DFT results

At the PBE0 level, MoO₄Sc (P-1) shows an electronic band gap at the PBE0 level of 2.66 eV. At the PBE0 level, Ag₈BiGa₇Mg₁₆Te₃₂ (I-42m) shows an electronic band gap at the PBE0 level of 2.28 eV. At the PBE0 level, GaO₆ScZn₃ (R3m) shows an electronic band gap at the PBE0 level of 4.11 eV. According to PBE0, Bi₇FeS₄₈Sb₂₄ (P1) has an electronic band gap at the PBE0 level of 2.04 eV.